First-principles data

HSE06 on r2SCAN geometries run on amorphous InGaZnO4 of low density (5.24 g/cm³), O atom (bonded to 1 In, 1 Ga and 1 Zn; 3.14 Å from the defect) at interstitial H (charge +1; as a hydroxyl; nearest metals Ga at 2.4 Å, In at 2.6 Å, Zn at 3.2 Å, Zn at 3.4 Å and Ga at 3.8 Å) (remark: such values missed their lab check; a learned potential made the glass; the structure isn't a minimum in HSE06) finished: C_Q (e²qQ/h) of ¹⁷O = 4.12 MHz